When the reaction Ru(dmpd)2* + H* → Ru(dmpd)* + Hdmpd* on Ru(0001) (Hdmpd: 2,4-dimethyl-1,3-pentadiene, dmpd: 2,4-dimethylpentadienyl) is calculated with harmonic transition-state theory on rev-vdW-DF2 (remark: this method missed its lab check on barriers; the saddle is only one stage's, and another may be higher; DFT didn't follow the whole path), the log10 of the forward rate constant in s⁻¹ at 200 °C, per site at unit coverages is 4.6, the log10 of the forward rate constant in s⁻¹ at 300 °C, per site at unit coverages is 6.1, the log10 of the forward rate constant in s⁻¹ at 400 °C, per site at unit coverages is 7.2 and the log10 of the reverse rate coefficient in s⁻¹ per surface site at 300 °C, for unit coverages of the reacting species is -18.6.